Crystal	Space group	Method	Remark	Heat of formation [eV/atom]
Li2 Mg1 S2 Se2 Zr1	P2/m, #10	DFT (PBEsol)	-	-1.39
Cs3 F1 H2	Immm, #71	DFT-LDA	doubtful: it includes the strain energy of another functional's geometry	-1.11
Co2 Mo3 Ni1 Si3	P3m1, #156	r2SCAN meta-GGA	-	0.06
Ga5N3S3	Pmm2	PET-OMAD-S (machine-learned potential)	-	-0.55
N2 O1 Sn1 Ti4	P-6m2, #187	DFT-LDA	doubtful: it includes the strain energy of another functional's geometry	-1.96
YAlSi	P-62m	HSE06 hybrid DFT	doubtful: it includes the strain energy of another functional's geometry	-0.62
hafnium germanate	P2_12_12, #18	HSE06 hybrid DFT	-	-2.65
Ti4CoCu3	I4mm	r2SCAN meta-GGA	-	-0.10